First-principles data

4H-carborundum [P6_3mc] (starting from the P63mc structure) was studied in EDIP (force field), where its total-energy difference E − E_R3m equals 0.00 meV per atom.